Relaxed structures from a DFT study of a Si vacancy near the interface of HfO2/SiO2 on Si(001)

They can include metastable forms and reference structures, such as a clean host or a free molecule. Learned potentials proposed many of the starting structures, and made any amorphous part.

A periodic cell (H4Hf33O130Si121, charge +2), relaxed in r2SCAN:
288
Lattice="10.8885 0 0 0 10.8885 0 1.0762 -0.3654 37.9438" pbc="T T T"
O 2.877 2.685 0.19
Si 9.485 9.223 0.249
Si 4.056 3.809 0.271
Si 2.032 7.005 0.342
O 8.349 8.063 0.25
Si 1.603 1.693 0.4
Si 4.139 9.351 0.424
Si 7.536 1.759 0.539
Si 7.221 6.92 0.485
Si 9.212 3.539 0.6
Si 2.847 0.007 1.63
Si 0.271 8.098 1.558
Si 5.698 2.729 1.666
Si 3.044 5.417 1.727
Si 8.498 10.865 1.72
Si 8.329 5.329 1.816
Si 5.658 8.145 1.762
Si 0.116 2.713 1.872
Si 4.3 1.325 2.985
Si 9.813 6.738 3.002
Si 1.555 9.477 3.013
Si 1.59 4.101 3.073
Si 4.362 6.749 3.136
Si 7.066 9.517 3.054
Si 9.802 1.237 3.205
Si 6.952 4.038 3.18
Si 5.657 -0.033 4.408
Si 2.956 2.685 4.404
Si 2.933 8.129 4.42
Si 8.433 8.109 4.394
Si 8.368 2.636 4.48
Si 0.237 5.426 4.466
Si 0.275 10.777 4.519
Si 5.66 5.409 4.559
Si 1.634 1.31 5.806
Si 7.017 1.27 5.827
Si 4.283 4.015 5.836
Si 9.76 4.025 5.798
Si 1.599 6.77 5.817
Si 7.087 6.768 5.822
Si 9.768 9.425 5.827
Si 4.318 9.478 5.787
Si 2.979 -0.047 7.188
Si 0.237 2.659 7.163
Si 5.674 2.658 7.174
Si 2.938 5.397 7.198
Si 8.418 5.383 7.197
Si 0.228 8.083 7.21
Si 5.689 8.118 7.177
Si 8.391 10.778 7.184
Si 9.754 1.281 8.51
Si 1.573 4.038 8.541
Si 7.043 4.002 8.534
Si 4.344 6.736 8.544
Si 1.607 9.457 8.527
Si 4.351 1.306 8.552
Si 9.763 6.728 8.589
Si 7.062 9.413 8.591
Si 5.726 -0.054 9.906
Si 8.39 2.623 9.894
Si 2.984 2.701 9.87
Si 5.708 5.362 9.922
Si 2.981 8.112 9.898
Si 11.091 10.788 9.87
Si 11.096 5.362 9.951
Si 8.381 8.012 10.021
Si 1.63 1.278 11.114
Si 1.591 6.767 11.248
Si 4.404 9.451 11.236
Si 7.042 1.307 11.329
Si 4.368 4.022 11.294
Si 9.71 3.976 11.278
Si 9.723 9.47 11.308
Si 7.066 6.55 11.442
Si 3.038 0.015 12.471
Si 11.136 2.567 12.464
Si 2.973 5.417 12.586
Si 11.103 8.105 12.624
Si 8.355 -0.082 12.744
Si 5.743 2.709 12.69
Si 5.753 8.099 12.665
Si 8.357 5.036 12.932
Si 1.574 3.987 13.745
Si 1.624 9.597 13.769
Si 4.353 1.301 13.983
Si 9.778 1.341 13.961
Si 9.743 6.717 13.96
Si 4.136 6.974 13.968
Si 7.02 9.427 14.192
Si 8.796 3.225 15.01
Si 2.683 2.499 15.126
Si 11.08 5.224 15.124
Si 0.553 0.207 15.23
Si 3.233 8.824 15.286
Si 5.129 10.375 15.301
Si 8.26 7.786 15.467
O 1.62 1.365 15.642
Si 5.555 6.158 15.562
O 9.975 4.12 15.706
O 7.052 6.652 15.749
O 7.853 2.682 16.226
H 1.003 5.854 16.188
O 3.066 3.356 16.451
O 11.182 10.252 16.601
H 5.42 -0.124 16.709
O 2.467 8.654 16.737
O 4.945 5.562 16.882
O 8.856 8.092 16.955
Si 1.252 9.365 17.599
Si 7.708 2.832 17.871
O 9.992 5.924 17.914
Si 2.506 3.387 17.985
O 6.279 3.601 17.974
O 0.97 3.945 18.019
Si 9.745 7.499 18.206
O 11.183 8.238 18.23
Si 5.162 4.713 18.273
O 9.109 3.507 18.361
O 2.637 1.895 18.551
Si 10.407 4.493 18.59
O 7.429 1.487 18.712
O 3.669 4.276 18.719
O 1.937 10.266 18.736
O 5.847 5.669 19.359
Si 2.033 0.785 19.553
O 8.95 7.736 19.611
O 11.423 1.314 19.883
O 6.629 10.133 19.89
Si 7.469 0.636 20.116
O 10.626 4.745 20.151
O 9.065 0.371 20.347
O 2.913 0.626 20.88
Si 6.364 5.255 20.857
Si 10.325 1.095 21.031
O 7.809 4.587 21.045
Si 9.181 8.044 21.204
Hf 5.995 8.88 21.27
O 6.983 1.323 21.494
O 5.271 4.198 21.451
O 6.383 6.734 21.531
O 10.383 8.991 21.483
O 3.258 5.812 21.641
Hf 9.69 4.522 21.827
O 10.003 2.486 21.867
O 4.154 8.287 21.858
O 7.854 8.662 22.016
O 9.301 6.645 22.069
O 1.551 7.75 22.108
O 2.825 3.2 22.159
Si 3.868 4.418 22.196
O 10.932 0.314 22.316
Si 3.014 7.242 22.346
O 5.388 10.343 22.52
Hf 3.125 1.09 22.798
O 11.276 4.875 23.113
Hf 0.673 9.276 23.078
Hf 7.57 6.715 23.347
O 2.555 10.006 23.256
Hf 6.564 0.941 23.44
O 4.885 2.025 23.546
O 1.541 1.858 23.69
O 3.817 4.658 23.846
O 6.458 5.076 23.798
Hf 10.401 1.58 23.947
O 8.376 2.044 23.931
O 8.844 4.923 23.928
O 3.342 7.265 24.017
O 5.874 7.685 24.052
Hf 4.434 9.256 24.093
Hf 1.818 3.877 24.153
O 11.455 7.875 24.616
Hf 10.418 6.083 24.719
O 10.627 10.645 24.714
O 8.735 7.516 24.783
O 6.213 10.236 24.821
O 3.694 0.396 25.01
Hf 7.481 3.663 24.995
Hf 5.027 5.981 24.973
O 10.976 3.128 25.235
O 1.369 5.531 25.44
O 6.569 1.735 25.49
Hf 4.535 2.251 25.695
O 2.697 3.047 25.864
O 5.57 4.066 25.909
Hf 2.146 7.37 25.979
O 3.707 8.831 25.99
O 6.699 6.31 26.306
O 3.746 6.081 26.489
O 8.595 9.81 26.495
O 9.782 6.036 26.594
Hf 6.812 -0.199 26.698
O 1.443 0.819 26.828
Hf 8.289 7.633 26.778
O 1.269 9.158 26.841
Hf 10.513 10.459 26.765
O 7.98 3.793 26.887
Hf 3.009 10.521 26.877
O 9.91 1.493 26.997
Hf 0.924 2.757 27.131
O 4.681 0.929 27.313
O 6.482 8.869 27.523
Hf 6.499 4.954 27.88
O 1.925 6.94 28.043
O 9.96 7.982 28.01
O 7.248 1.17 28.145
O 10.373 3.945 28.187
O 2.231 3.829 28.292
Hf 8.861 2.524 28.352
O 4.896 3.699 28.435
Hf 3.363 5.515 28.468
O 8.015 6.204 28.54
Hf 9.947 5.888 28.731
O 5.211 6.43 28.823
O 2.768 9.752 28.833
O 10.617 10.37 28.851
Hf 0.827 8.546 28.952
Hf 5.588 1.905 29.178
O 0.915 1.905 29.334
O 7.288 3.495 29.388
Hf 5.758 8.374 29.36
O 5.393 10.519 29.639
O 3.717 1.535 29.876
O 11.059 6.97 30.1
O 9.259 1.896 30.249
Hf 2.353 3.005 30.172
O 7.369 8.238 30.349
O 2.893 5.15 30.358
Hf 3.587 10.389 30.495
Hf 10.892 0.521 30.56
O 9.533 4.675 30.745
O 4.401 8.502 30.874
O 0.93 9.39 30.863
O 5.856 2.505 31.227
Hf 7.924 3.259 31.371
O 1.939 0.882 31.594
O 1.063 3.715 31.644
Si 7.706 8.434 31.916
O 3.516 3.415 32.042
Si 10.581 4.522 31.955
O 7.075 4.936 32.08
Hf 11.16 7.891 32.106
O 2.394 7.238 32.247
O 9.169 7.878 32.187
O 9.884 0.109 32.258
O 7.454 9.981 32.297
Hf 2.518 5.21 32.43
Si 4.83 2.617 32.493
O 7.822 1.738 32.639
O 11.234 5.841 32.611
O 6.507 7.61 32.745
O 3.206 9.859 32.69
Si 8.413 0.267 32.9
O 4.246 1.147 32.892
O 4.726 5.967 32.933
Hf 4.057 7.978 32.93
Si 2.738 0.495 32.977
O 9.787 3.603 33.076
Si 6.375 5.96 33.079
O 5.433 3.323 33.843
O 11.198 8.712 33.928
O 1.921 0.788 34.31
O 2.437 5.199 34.404
O 8.28 0.069 34.531
O 7.181 5.852 34.507
Si 9.994 3.443 34.723
O 3.422 7.626 34.811
O 11.514 2.891 35.104
O 8.809 2.511 35.281
O 9.639 4.91 35.299
O 9.26 7.462 35.269
Si 10.764 8.121 35.347
Si 1.959 1.956 35.436
O 3.494 2.531 35.365
Si 5.119 2.786 35.356
Si 2.453 6.455 35.41
Si 7.825 1.241 35.536
O 6.212 1.569 35.52
Si 8.483 6.053 35.46
O 11.838 6.979 35.749
O 5.445 3.775 36.631
O 10.806 9.196 36.616
O 1.868 1.253 36.911
O 2.888 5.871 36.885
O 8.156 0.763 37.05
O 7.867 5.972 36.977
H 10.798 3.626 37.236
H 5.871 9.563 37.167
O 4.133 7.849 37.911

A periodic cell (H4Hf33O130Si121, charge +2), relaxed in r2SCAN:
288
Lattice="10.8885 0 0 0 10.8885 0 1.0762 -0.3654 37.9438" pbc="T T T"
O 2.886 2.673 0.168
O 8.353 8.049 0.229
Si 9.487 9.213 0.247
Si 4.062 3.803 0.268
Si 2.029 6.991 0.34
Si 1.612 1.682 0.389
Si 4.136 9.334 0.401
Si 7.538 1.742 0.533
Si 7.221 6.912 0.476
Si 9.211 3.52 0.583
Si 0.272 8.085 1.53
Si 2.851 -0.006 1.597
Si 5.707 2.719 1.644
Si 3.047 5.405 1.706
Si 5.658 8.135 1.734
Si 8.505 10.851 1.698
Si 0.122 2.701 1.843
Si 8.33 5.316 1.785
Si 4.3 1.313 2.959
Si 9.812 6.724 2.977
Si 1.565 9.463 2.985
Si 7.063 9.508 3.032
Si 1.587 4.089 3.054
Si 4.367 6.738 3.113
Si 9.812 1.225 3.18
Si 6.964 4.027 3.157
Si 8.389 2.625 4.448
Si 2.955 2.667 4.365
Si 0.233 5.412 4.428
Si 2.942 8.119 4.384
Si 8.431 8.095 4.355
Si 5.656 10.843 4.375
Si 5.674 5.396 4.516
Si 0.289 10.765 4.479
Si 1.636 1.297 5.782
Si 7.005 1.282 5.779
Si 4.279 4.013 5.785
Si 9.774 4.009 5.787
Si 1.587 6.766 5.766
Si 7.084 6.761 5.791
Si 9.764 9.426 5.779
Si 4.315 9.473 5.764
Si 5.654 2.65 7.127
Si 2.939 5.401 7.116
Si 0.226 8.079 7.147
Si 5.693 8.108 7.139
Si 8.398 10.8 7.117
Si 2.975 -0.058 7.165
Si 0.268 2.648 7.154
Si 8.403 5.361 7.156
Si 4.353 1.298 8.528
Si 9.755 1.274 8.48
Si 1.659 4.02 8.514
Si 7.003 3.996 8.498
Si 4.305 6.732 8.489
Si 9.774 6.704 8.513
Si 1.591 9.436 8.491
Si 7.06 9.455 8.507
Si 8.352 2.611 9.835
Si 0.279 5.371 9.846
Si 11.088 10.763 9.832
Si 5.727 -0.062 9.867
Si 3.056 2.701 9.909
Si 5.609 5.331 9.867
Si 2.975 8.107 9.866
Si 8.42 8.06 9.887
Si 1.602 1.287 11.058
Si 9.732 3.984 11.128
Si 1.616 6.739 11.227
Si 6.886 6.758 11.193
Si 4.352 9.497 11.205
Si 7.065 1.248 11.294
Si 9.75 9.408 11.279
Si 4.423 4.01 11.445
Si 8.593 5.676 12.261
Si 3.028 0.08 12.439
Si 11.065 2.521 12.396
Si 5.654 8.146 12.649
Si 11.187 8.106 12.617
Si 2.861 5.36 12.672
Si 8.35 10.699 12.673
Si 5.912 2.621 12.83
O 7.094 3.309 13.843
Si 1.334 3.944 13.794
Si 1.679 9.624 13.768
Si 9.74 1.224 13.889
Si 4.308 1.334 14.017
Si 9.735 6.774 13.957
Si 4.078 6.958 13.975
Si 6.964 9.428 14.177
Si 8.446 2.947 14.779
Si 10.23 4.665 14.844
Si 2.58 2.523 15.139
Si 0.531 0.183 15.203
Si 3.234 8.819 15.307
Si 5.093 10.391 15.32
Si 8.209 7.795 15.452
Si 5.515 6.206 15.573
O 1.567 1.355 15.67
O 7.051 6.599 15.674
O 7.977 2.487 16.27
H 10.564 4.808 16.259
O 3.035 3.381 16.436
O 11.135 10.231 16.569
H 5.428 -0.121 16.721
O 2.426 8.653 16.735
O 4.932 5.643 16.916
O 8.823 8.052 16.94
Si 1.218 9.388 17.591
O 6.383 3.682 17.82
Si 7.779 2.835 17.863
Si 2.541 3.407 17.996
O 10.017 5.966 18.017
O 1.033 4.02 18.071
Si 9.714 7.532 18.234
O 9.186 3.535 18.302
Si 5.233 4.722 18.251
O 11.138 8.292 18.25
O 2.639 1.908 18.546
Si 10.458 4.525 18.645
O 3.761 4.233 18.705
O 1.916 10.302 18.707
O 7.421 1.576 18.796
O 5.91 5.645 19.363
Si 2.031 0.804 19.555
O 8.901 7.795 19.621
O 11.426 1.341 19.896
O 6.63 10.169 19.914
Si 7.477 0.666 20.16
O 10.652 4.717 20.209
O 9.074 0.388 20.359
O 2.915 0.628 20.875
Si 6.385 5.253 20.878
Si 10.336 1.105 21.05
O 7.821 4.568 21.062
Si 9.164 8.061 21.221
Hf 5.995 8.899 21.287
O 7.002 1.335 21.545
O 5.277 4.206 21.459
O 6.401 6.74 21.534
O 10.38 8.992 21.497
O 3.26 5.814 21.641
O 4.159 8.286 21.843
O 10.008 2.485 21.899
Hf 9.688 4.519 21.873
O 7.849 8.683 22.047
O 9.284 6.65 22.062
O 1.558 7.756 22.106
O 2.835 3.199 22.161
Si 3.871 4.422 22.201
O 10.949 0.314 22.324
Si 3.02 7.246 22.345
O 5.378 10.356 22.537
Hf 3.135 1.089 22.802
O 11.285 4.886 23.134
Hf 0.679 9.274 23.087
O 2.561 10.006 23.259
Hf 7.573 6.73 23.366
Hf 6.568 0.939 23.479
O 4.888 2.028 23.567
O 1.553 1.857 23.699
O 3.818 4.665 23.848
O 6.466 5.082 23.797
O 8.851 4.93 23.944
Hf 10.41 1.575 23.968
O 8.386 2.045 23.959
O 3.348 7.271 24.017
O 5.875 7.692 24.058
Hf 4.432 9.263 24.111
Hf 1.826 3.876 24.167
O 11.467 7.871 24.623
Hf 10.427 6.084 24.743
O 10.632 10.634 24.72
O 8.748 7.521 24.798
O 6.219 10.229 24.839
O 3.701 0.39 25.02
Hf 7.484 3.665 25.005
Hf 5.032 5.981 24.976
O 10.985 3.127 25.243
O 6.573 1.733 25.511
O 1.378 5.528 25.46
Hf 4.538 2.248 25.715
O 2.704 3.047 25.874
O 5.574 4.065 25.904
Hf 2.154 7.367 25.991
O 3.713 8.828 26.004
O 6.71 6.302 26.305
O 3.755 6.08 26.493
O 8.597 9.808 26.51
O 9.787 6.031 26.611
Hf 6.811 -0.208 26.721
O 1.447 0.815 26.829
Hf 8.293 7.631 26.794
Hf 10.515 10.455 26.775
O 7.986 3.791 26.892
O 1.272 9.153 26.85
Hf 3.01 10.516 26.892
O 9.914 1.49 26.998
Hf 0.928 2.753 27.145
O 4.688 0.915 27.323
O 6.488 8.853 27.531
Hf 6.505 4.949 27.885
O 9.961 7.978 28.024
O 1.939 6.941 28.053
O 7.257 1.162 28.157
O 10.378 3.94 28.193
O 2.237 3.823 28.298
Hf 8.867 2.519 28.359
O 4.904 3.683 28.423
Hf 3.367 5.509 28.474
O 8.014 6.202 28.547
Hf 9.946 5.879 28.748
O 5.217 6.417 28.827
O 2.767 9.752 28.844
O 10.621 10.367 28.856
Hf 0.829 8.54 28.962
Hf 5.596 1.901 29.186
O 0.921 1.899 29.331
O 7.294 3.492 29.39
Hf 5.763 8.36 29.369
O 5.404 10.508 29.64
O 3.725 1.529 29.877
O 11.069 6.958 30.104
Hf 2.359 2.995 30.178
O 9.268 1.896 30.254
O 2.908 5.137 30.361
O 7.375 8.223 30.353
Hf 3.601 10.384 30.502
Hf 10.899 0.515 30.567
O 9.536 4.677 30.742
O 4.404 8.492 30.874
O 0.922 9.383 30.869
O 5.857 2.506 31.226
Hf 7.928 3.255 31.378
O 1.944 0.876 31.59
O 1.063 3.709 31.639
Si 7.708 8.422 31.921
O 3.513 3.401 32.048
Si 10.582 4.517 31.954
O 7.075 4.934 32.072
Hf 11.162 7.883 32.117
O 2.396 7.229 32.247
O 9.171 7.866 32.19
O 9.884 0.103 32.257
O 7.456 9.971 32.29
Hf 2.52 5.201 32.435
Si 4.833 2.609 32.495
O 7.818 1.726 32.632
O 11.236 5.832 32.615
O 6.505 7.603 32.746
O 3.207 9.85 32.686
Si 8.411 0.257 32.898
O 4.254 1.132 32.878
O 4.726 5.957 32.931
Hf 4.057 7.968 32.938
Si 2.742 0.486 32.975
O 9.78 3.594 33.065
Si 6.375 5.951 33.078
O 5.44 3.313 33.841
O 11.201 8.709 33.93
O 1.924 0.78 34.303
O 2.438 5.188 34.403
O 8.276 0.057 34.525
O 7.183 5.84 34.5
Si 9.993 3.431 34.717
O 3.421 7.613 34.81
O 11.516 2.881 35.087
O 3.496 2.525 35.349
O 8.808 2.498 35.269
O 9.64 4.9 35.287
O 9.262 7.452 35.258
Si 10.764 8.114 35.349
Si 1.962 1.949 35.43
Si 5.122 2.779 35.357
Si 2.451 6.441 35.415
Si 7.825 1.228 35.534
O 6.212 1.558 35.514
Si 8.485 6.044 35.455
O 11.836 6.968 35.742
O 5.451 3.77 36.624
O 10.809 9.19 36.611
O 1.873 1.244 36.899
O 2.884 5.851 36.882
O 8.161 0.744 37.041
O 7.867 5.961 36.967
H 5.87 9.541 37.143
H 10.792 3.601 37.216
O 4.13 7.832 37.89

A periodic cell (H4Hf33O130Si121, charge +2), relaxed in r2SCAN:
288
Lattice="10.8885 0 0 0 10.8885 0 1.0762 -0.3654 37.9438" pbc="T T T"
O 2.84 2.743 0.172
Si 4.029 3.857 0.249
O 8.304 8.123 0.222
Si 9.456 9.269 0.222
Si 2.002 7.045 0.331
Si 1.578 1.737 0.386
Si 4.099 9.396 0.383
Si 7.51 1.802 0.522
Si 7.192 6.967 0.459
Si 9.179 3.586 0.567
Si 0.236 8.145 1.518
Si 2.818 0.056 1.59
Si 5.669 2.778 1.63
Si 8.478 0.025 1.688
Si 3.024 5.466 1.703
Si 5.622 8.195 1.716
Si 0.085 2.768 1.832
Si 8.301 5.38 1.777
Si 4.259 1.381 2.947
Si 1.546 4.164 3.039
Si 9.773 6.797 2.966
Si 1.516 9.536 2.97
Si 7.022 9.578 3.011
Si 6.908 4.107 3.136
Si 4.327 6.815 3.105
Si 9.763 1.305 3.171
Si 2.911 2.741 4.35
Si 8.388 8.168 4.34
Si 5.612 0.026 4.359
Si 8.326 2.711 4.422
Si 0.198 5.495 4.419
Si 2.891 8.198 4.366
Si 5.627 5.474 4.519
Si 0.238 10.843 4.468
Si 9.711 4.1 5.748
Si 4.264 9.546 5.742
Si 1.589 1.376 5.764
Si 6.958 1.361 5.759
Si 4.226 4.083 5.777
Si 7.046 6.843 5.783
Si 1.549 6.853 5.761
Si 9.717 9.498 5.766
Si 2.922 0.017 7.142
Si 8.344 -0.007 7.086
Si 5.605 2.723 7.114
Si 11.072 2.733 7.1
Si 2.887 5.479 7.114
Si 5.634 8.19 7.119
Si 11.075 8.172 7.146
Si 8.381 5.459 7.151
Si 9.695 1.361 8.446
Si 4.273 1.386 8.509
Si 1.52 4.126 8.462
Si 6.968 4.083 8.458
Si 4.262 6.817 8.478
Si 9.724 6.833 8.531
Si 1.539 9.54 8.498
Si 7 9.552 8.48
Si 11.021 -0.003 9.829
Si 8.304 2.695 9.805
Si 2.879 2.771 9.807
Si 5.619 5.432 9.823
Si 5.635 0.012 9.851
Si 11.1 5.495 9.882
Si 2.917 8.183 9.852
Si 8.36 8.216 9.873
Si 1.518 1.386 11.105
Si 9.694 4.028 11.129
Si 4.252 4.121 11.231
Si 6.923 6.828 11.186
Si 4.323 9.519 11.206
Si 7.048 1.297 11.267
Si 1.598 6.831 11.268
Si 9.681 9.576 11.293
Si 8.592 5.694 12.29
Si 2.931 0.068 12.399
Si 5.402 2.459 12.394
Si 11.02 2.674 12.476
Si 5.641 8.163 12.644
Si 11.107 8.227 12.576
Si 2.995 5.515 12.667
Si 8.298 -0.042 12.783
Si 1.495 4.078 13.726
Si 1.613 9.653 13.799
Si 9.71 6.884 13.944
Si 4.234 1.276 14.003
Si 9.584 1.53 13.985
Si 4.425 6.786 14.133
Si 6.947 9.401 14.198
O 7.243 4.403 14.841
Si 2.572 2.552 15.084
Si 10.922 5.261 15.085
Si 11.315 0.293 15.191
Si 8.476 3.318 15.236
Si 3.24 8.714 15.266
Si 5.062 10.349 15.289
Si 6.378 5.768 15.355
Si 8.026 7.612 15.475
O 1.495 1.45 15.622
O 9.764 4.229 15.662
H 0.813 5.919 16.154
O 3.088 3.36 16.378
O 7.985 2.417 16.477
O 11.09 10.295 16.54
H 5.356 -0.068 16.67
O 2.374 8.653 16.678
O 5.614 5.477 16.756
O 8.678 7.857 16.974
Si 1.174 9.408 17.529
Si 2.64 3.455 17.947
O 1.105 4.023 18.037
O 10.04 5.883 18.017
Si 7.867 2.713 18.083
O 6.467 3.509 18.216
Si 5.428 4.733 18.194
Si 9.687 7.449 18.22
O 11.066 8.301 18.15
O 9.284 3.421 18.477
O 3.867 4.382 18.502
O 2.741 1.981 18.583
O 1.901 10.344 18.619
Si 10.538 4.473 18.679
O 7.568 1.361 18.867
O 5.974 5.701 19.354
Si 2.082 0.822 19.508
O 8.954 7.709 19.654
O 0.59 1.357 19.875
O 6.726 10.016 19.963
Si 7.591 0.49 20.233
O 10.769 4.709 20.237
O 9.19 0.236 20.44
O 2.952 0.574 20.831
Si 6.435 5.209 20.846
O 7.875 4.525 21.041
Si 10.432 1.046 21.054
Si 9.211 7.989 21.25
Hf 6.037 8.788 21.333
O 5.319 4.16 21.417
O 10.411 8.936 21.542
O 7.104 1.197 21.59
O 6.443 6.664 21.571
O 3.283 5.744 21.653
O 10.056 2.417 21.903
Hf 9.742 4.464 21.86
O 4.184 8.211 21.851
O 2.889 3.129 22.134
O 9.342 6.578 22.092
O 1.586 7.687 22.128
O 7.899 8.592 22.093
Si 3.922 4.354 22.184
O 11.103 0.279 22.312
Si 3.049 7.174 22.358
O 5.413 10.278 22.558
Hf 3.173 1.025 22.764
O 11.326 4.818 23.143
Hf 0.728 9.221 23.102
O 2.617 9.946 23.259
Hf 7.618 6.652 23.384
Hf 6.611 0.852 23.504
O 4.927 1.947 23.554
O 1.626 1.812 23.721
O 3.873 4.583 23.84
O 6.504 5.006 23.814
Hf 10.469 1.531 23.955
O 8.437 1.978 23.983
O 8.893 4.864 23.953
O 3.381 7.201 24.032
O 5.907 7.625 24.056
Hf 4.464 9.2 24.128
Hf 1.876 3.825 24.171
O 11.505 7.818 24.642
Hf 10.467 6.029 24.745
O 10.664 10.59 24.712
O 8.787 7.466 24.807
O 6.252 10.157 24.866
O 3.739 0.327 25.036
Hf 7.527 3.598 25.011
Hf 5.064 5.916 24.978
O 11.026 3.069 25.244
O 6.605 1.672 25.519
O 1.415 5.471 25.468
Hf 4.565 2.193 25.696
O 2.742 3.005 25.891
O 5.61 4.004 25.922
Hf 2.188 7.315 26.004
O 3.741 8.773 26.022
O 6.736 6.262 26.307
O 3.79 6.022 26.502
O 8.63 9.767 26.515
O 9.824 5.984 26.615
Hf 6.848 -0.249 26.736
O 1.476 0.773 26.835
Hf 8.325 7.587 26.795
Hf 10.548 10.418 26.773
O 8.018 3.749 26.901
O 1.302 9.114 26.856
Hf 3.041 10.475 26.894
O 9.943 1.45 27.012
Hf 0.959 2.712 27.148
O 4.707 0.896 27.334
O 6.52 8.814 27.542
Hf 6.532 4.913 27.885
O 9.993 7.937 28.022
O 1.968 6.899 28.061
O 7.28 1.127 28.173
O 10.408 3.901 28.201
O 2.259 3.785 28.312
Hf 8.895 2.482 28.365
O 4.921 3.673 28.451
Hf 3.403 5.464 28.485
O 8.045 6.164 28.546
Hf 9.977 5.842 28.747
O 5.246 6.389 28.837
O 2.79 9.715 28.851
O 10.641 10.329 28.857
Hf 0.857 8.506 28.962
Hf 5.61 1.875 29.184
O 0.938 1.859 29.338
O 7.314 3.457 29.392
Hf 5.781 8.33 29.372
O 5.419 10.48 29.643
O 3.743 1.503 29.889
O 11.09 6.931 30.111
Hf 2.368 2.963 30.188
O 9.287 1.868 30.266
O 2.916 5.112 30.373
O 7.396 8.204 30.355
Hf 3.617 10.359 30.504
Hf 10.911 0.482 30.569
O 9.548 4.655 30.737
O 4.421 8.468 30.883
O 0.941 9.358 30.872
O 5.868 2.485 31.229
Hf 7.939 3.232 31.376
O 1.956 0.855 31.597
O 1.069 3.685 31.648
Si 7.721 8.4 31.924
Si 10.59 4.499 31.951
O 3.516 3.377 32.059
O 7.083 4.913 32.069
Hf 11.173 7.86 32.11
O 9.181 7.839 32.198
O 9.895 0.08 32.268
O 2.404 7.209 32.251
O 7.469 9.947 32.306
Hf 2.526 5.181 32.437
Si 4.842 2.59 32.494
O 7.826 1.706 32.637
O 11.245 5.81 32.618
O 6.512 7.581 32.742
O 3.222 9.833 32.694
Si 8.422 0.239 32.905
O 4.266 1.118 32.897
O 4.731 5.937 32.934
Hf 4.068 7.95 32.933
Si 2.755 0.469 32.98
O 9.774 3.587 33.062
Si 6.38 5.931 33.071
O 5.445 3.312 33.835
O 11.21 8.706 33.918
O 1.93 0.772 34.306
O 2.436 5.187 34.413
O 8.274 0.056 34.537
O 7.186 5.828 34.496
Si 9.985 3.434 34.71
O 3.427 7.612 34.812
O 11.507 2.882 35.077
O 3.489 2.53 35.347
O 8.797 2.507 35.268
Si 5.114 2.788 35.348
O 9.64 4.904 35.286
O 9.263 7.458 35.25
Si 10.764 8.125 35.335
Si 1.954 1.953 35.418
Si 8.486 6.05 35.444
Si 2.448 6.45 35.41
Si 7.814 1.237 35.528
O 6.201 1.568 35.522
O 11.836 6.985 35.75
O 5.434 3.795 36.608
O 10.795 9.218 36.587
O 1.85 1.267 36.897
O 2.876 5.875 36.89
O 8.144 0.772 37.045
O 7.862 5.987 36.958
H 5.829 9.604 37.123
H 10.77 3.668 37.203
O 4.088 7.896 37.88
